GGA-PBEsol predicts that the band of the antisymmetric N-H stretch of weakly hydrogen-bonded NH2 bonded to Hf and Si (the lower in wavenumber of 2 such; one mode per cell) at the reacting site after the step N-HfCl2(NH2)* + NH3 → N-HfCl(NH2)2* + HCl (earlier: HfCl4 binds at N-H and loses Cl as HCl, then NH3 replaces the grafted group's Cl with NH2, releasing HCl) on β-Si3N4(0001) covered with NH2 (6.0 nm⁻²) and NH (6.0 nm⁻²) (cell covering 1.5 square nanometres) (remark: the product may have lower forms) has an avg. bond length (stretching bonds) of 1.027 Å.
GGA-PBEsol gives the band of the Si-O stretch of O bonded to Si and Ta (mixed with the motion of the slab's own bonds; one mode per cell) at the reacting site before the step Ta-O-H* + HfCl4 → Ta-O-HfCl3* + HCl (earlier: TaCl5 binds at O-H and loses Cl as HCl, then H2O replaces the grafted group's Cl with OH, releasing HCl (four times)) on α-cristobalite SiO2(101) with 4.9 single silanols per nm² (1.6 nm² cell) an avg. bond length (stretching bonds) of 1.618 Å.
GGA-PBEsol gives the band of the O-C stretch of CH3 bonded to O (mixed with the C-C stretch of CH2 bonded to C and Si; 3 modes per cell) at the reacting site after the step Si-H* + Si(nPr)(OMe)3 → Si-Si(nPr)(OMe)2* + MeOH on dimerized Si(100) slab (2×1 reconstruction, one terminal H per dimer atom) (cell covering 1.2 square nanometres) (remark: the product may have lower forms) an avg. bond length (stretching bonds) of 1.418 Å.
r2SCAN+rVV10 predicts that the band of the N-C stretch of CH2 bonded to C and N (mixed with the N-C stretch of CH3 bonded to N; the lower in wavenumber of 2 such; one mode per cell) at the reacting site after the step Ge-H* + Hf(NEtMe)4 → Ge-Hf(NEtMe)3* + HNEtMe on dimerized Ge(100) slab (2×1 reconstruction, one terminal H per dimer atom) (cell covering 1.3 square nanometres) (remark: the product may have lower forms) has an avg. bond length (stretching bonds) of 1.454 Å, a k_∥ (Cartesian, interatomic, along the bond) of 19.2 eV/Å² and a participation of the named motion in the band of 40 %.
GGA-PBEsol predicts that the band of the symmetric Mo-N stretch of NH bonded to three Mo (one mode per cell) at the reacting site after the step NH2* → NH* + H* (earlier: NH2 is adsorbed alone) on bare Mo(110) (1.1 nm² cell) (remark: the product may have lower forms) has an avg. bond length (stretching bonds) of 2.089 Å.
rev-vdW-DF2 gives the band of the Al-O stretch of O bonded to three Al and Hf (mixed with the Al-O stretch of OH bonded to Al; one mode per cell) at the reacting site after the step O-H* + HfCl4 → O-HfCl3* + HCl on hydroxylated α-Al2O3(1-102) with terminal and bridging OH densities of 4.1 and 4.1 nm⁻² (cell covering 1.2 square nanometres) (remark: the product may have lower forms) an avg. bond length (stretching bonds) of 1.885 Å.
rev-vdW-DF2 gives the band of the Al-O stretch of O bonded to Al, Ga and In (mixed with the In-O stretch of O bonded to Al, Ga and In; one mode per cell) at the reacting site after the step O-AlMe(OiPr)* + H2O → O-Al(OH)(OiPr)* + CH4 (earlier: AlMe2(OiPr) monomer binds at O-H and loses Me as CH4) on a-InGaZnO4 with 6.9 surface OH sites per nm² (cell covering 1.2 square nanometres) (remark: one small patch, and a learned potential made the glass; the product may have lower forms) an avg. bond length (stretching bonds) of 1.790 Å.
rev-vdW-DF2 gives the band of the antisymmetric C-H stretch of CH3 bonded to Si (6 modes per cell) at the reacting site after the step SiMe3(NMe2) → SiMe3* + NMe2* on uncovered GaAs(110) (cell covering 1.4 square nanometres) (remark: the product may have lower forms) an avg. bond length (stretching bonds) of 1.103 Å.
r2SCAN+rVV10 predicts that the band of the O-C stretch of CH3 bonded to O (one mode per cell) at the reacting site before the step OMe* → O* + CH3* (earlier: OMe is adsorbed alone) on bare (111)-oriented Rh (cell covering 1.0 square nanometres) has an avg. bond length (stretching bonds) of 1.428 Å and a k_∥ (Cartesian, interatomic, along the bond) of 17.7 eV/Å².
rev-vdW-DF2 gives the band of the C-H stretch of CH3 bonded to Si (mixed with the antisymmetric C-H stretch of CH3 bonded to N; one mode per cell) at the reacting site after the step SiMe3(NMe2) → SiMe3* + NMe2* on bare (010)-oriented β-Ga2O3 surface (cell covering 1.4 square nanometres) (remark: the product may have lower forms) an avg. bond length (stretching bonds) of 1.105 Å.